First-principles data

Calculations on a neutral Au-site vacancy (V(Au)) (13-fold site) in MgAu8Al2 [P-1, no. 2] (33-atom cell) with PBEsol yield a N(E) within ~0.4 eV of EF of 0.259 states/eV per atom.
With TM, we obtain for the Sc6SiSe5(010) surface [C2/m, no. 12] (17.2 Å film) (remark: doubtful: it includes the strain energy of another functional's geometry) a surface energy per unit area of 1.01 J/m^2.
Calculations on the SrCa2Au(010) surface [Pnma, no. 62] (14.9 Å film) with TM yield an electron work function of 2.77 eV.
With LDA, we obtain for U2AsN2 [P-3m1] a N(E) within ~0.4 eV of EF of 1.839 states/eV per atom, a spin polarization near the Fermi level of 41.76 % and a maximum site-projected spin moment of 0.818 Bohr magnetons. In the lab, it shows an ordered moment of 1.3 μB (for U, 4.2 K).
With r²SCAN+SOC, we obtain for neutral Hf on the Zn site (Hf(Zn)) (site 2 of 2) in Hf4CuZn3 [P4/mmm, no. 123] (32-atom cell, from the pure elements) (remark: doubtful: it includes the strain energy of another functional's geometry) an energy of formation of 1.40 eV.
Calculations on Pt4Bi3SbAs4 [R3, no. 146] with r2SCAN yield a calculated Eg of 0.00 eV.
Calculations on a two-dimensional structure of HfZrNbS6 [P312, no. 149] (4 layers) with r²SCAN+D3(BJ) yield a N(E) within ~0.2 eV of EF of 0.486 states/eV per atom.
With TM, we obtain for neutral Cr on the Zr site (Cr(Zr)) in Zr2Ti3CrN6 [C2/m, no. 12] (24-atom cell) a N(E) within ~0.4 eV of EF of 0.406 states/eV per atom, a spin polarization near the Fermi level of -10.43 %, a total magnetic moment per cell of 5.23 Bohr magnetons and a maximum site-projected spin moment of 2.164 Bohr magnetons.
Calculations on a neutral N-site vacancy (V(N)) (site 3 of 7) in Sc4InAl2N7 [Cm, no. 8] (42-atom cell, from the pure elements) with r²SCAN+rVV10 yield an energy of formation of 4.53 eV.
Calculations on Fe incorporated on the Sn sublattice (Fe(Sn)) in pyrochlore La2Sn2O7 (1 in 8) with evGW@r²SCAN yield a calculated largest gap near EF of 2.877 eV and a calculated energy gap between occupied and unoccupied states of 2.877 eV. Experimentally, undoped La2Sn2O7 (pyrochlore, Fd-3m) has a band gap of 4.3 eV.
With EAM (force field), we obtain for CoPt2Ni [R-3m, no. 166] a V/N of 12.8 A^3/atom.
With HSE06, we obtain for the (11-20) surface of Ti4AlSiC2 [P-6m2] (7.6 Å film) a calculated Eg of 0.00 eV.
Calculations on the In2Ga2P3As(010) surface [Cm, no. 8] (10.1 Å film) with HISS yield a calculated Eg^dir of 2.426 eV.
Calculations on ordered PtS0.75Se1.25 [Pm, no. 6] with LDA (remark: doubtful: it includes the strain energy of another functional's geometry) yield a formation energy from the elements of -0.45 eV per atom.
With HSE06, we obtain for a (10-10) film of Ag5Al (about 9 Å thick ({11-20} on the underlying hexagonal axes)) a calculated Eg of 0.00 eV.
Calculations on neutral Pd on the Cu site (Pd(Cu)) in PdCuSn4 [Fmmm, no. 69] (24-atom cell) with BEEF-vdW yield a N(E) within ~0.4 eV of EF of 0.421 states/eV per atom.
Calculations on the MgZrSn(001) surface [P4/nmm, no. 129] (7.8 Å film) with TM yield an electron work function of 4.17 eV.
With PBEsol, we obtain for Si incorporated on the Al sublattice (Si(Al)) in Sc2Co3Al [R-3m, no. 166] (1 in 4) a substitutional energy of -1.27 eV.
With AM05, we obtain for SrMgHfZrSb4 [P-1] (remark: doubtful) a N(E) within ~0.4 eV of EF of 0.322 states/eV per atom.
Calculations on the Zr4CN(110) surface [I4_1md, no. 109] (5.4 Å film) with PBEsol yield a surface energy per unit area of 2.41 J/m^2.
Calculations on the (110) surface of RhCoNiAl3 [P4mm] (6.2 Å film) with PBEsol yield a surface energy per unit area of 2.02 J/m^2.
With r²SCAN+SOC, we obtain for Pd2CuIn4 [R-3m, no. 166] (remark: doubtful: it includes the strain energy of another functional's geometry) a formation energy from the elements of -0.31 eV per atom.
With PET-OMat-S (machine-learned potential), we obtain for Gd incorporated on the Ti sublattice (Gd(Ti)) in ramsdellite-type TiO2 (1 in 8) a substitutional energy of 1.49 eV.
Calculations on the (010) surface of Sr2IrGa2 [C2/m] (4.3 Å film) with HISS yield a calculated Eg of 0.00 eV.
Calculations on Au incorporated on the Pd sublattice (Au(Pd)) (site 3 of 4) in Nb2PtPd9 [P4/mmm, no. 123] (1 in 18) with AM05 (remark: doubtful: it includes the strain energy of another functional's geometry) yield a substitutional energy of 0.70 eV.
Calculations on Sn4Si2Ge5N [Cm] (close pair) with HSE06 yield a N(E) within ~0.4 eV of EF of 0.109 states/eV per atom.
Calculations on the Co3Ni(001) surface [Pmmn, no. 59] (12.8 Å film) with HSE06 yield a calculated Eg of 0.00 eV.
Calculations on Cu2InAlS2Se2 [C2] with r2SCAN yield a harmonic average of the effective mass of holes over crystal directions of 0.457 m0.
Calculations on the (001) surface of Mg3RhGa2 [Immm] (7.7 Å film) with HISS yield an electron work function of 3.66 eV.
With LDA, we obtain for HfRhCuZn [F-43m] (remark: doubtful: it includes the strain energy of another functional's geometry) a formation energy from the elements of -0.41 eV per atom.
Calculations on Sn3TeSeS2 [P-1, no. 2] with PET-OMat-S (machine-learned potential) yield a transverse acoustic velocity vT in polycrystalline form of 1.429 km/s and a Debye characteristic temperature from elastic data of 153.7 K.
Calculations on the La5GaSe4(100) surface [I4/m, no. 87] (14.4 Å film) with HISS yield a calculated Eg of 0.00 eV.